Computed values

Q: What does r²SCAN+rVV10 give for Sb_Ga point defect in suspended monolayer GaSe (remark: such values missed their lab check)?
A: The (+2/+1) level relative to the valence band maximum is -0.01 eV, the (+2/+1) level's depth below the conduction band minimum is 2.60 eV, the vacuum-aligned ε(+2/+1) is -6.09 eV, the (+1/0) level relative to the valence band maximum is 0.64 eV, the (+1/0) level's depth below the conduction band minimum is 1.95 eV and the vacuum-aligned ε(+1/0) is -5.44 eV.

Task: estimate the r²SCAN on r²SCAN+rVV10 geometries result for an O atom (bonded to H and C, and to Ru of the surface; donating an H bond to O) of intact adsorbed EtOH on Ru(0001)-p(2×2)-O (θ = 1/4, hcp sites) (adsorbate coverage of 0.99 per nm²).
Answer: initial-state Bader charge of O (no core hole) -1.19 e, QTAIM charge of O in the presence of the core hole, including the hole's charge -0.79 e and adsorbate Bader electron gain in the core-hole state (overstates charge transfer) 0.30